Calculated properties

Formula & Symmetry & Case & Functional & Density of states within about 0.2 eV of the Fermi level [states/eV per atom] \\
\hline
CaGaIr2Si (100) surface & #129 & 8.2 Å slab & SCAN+rVV10 & 0.422 \\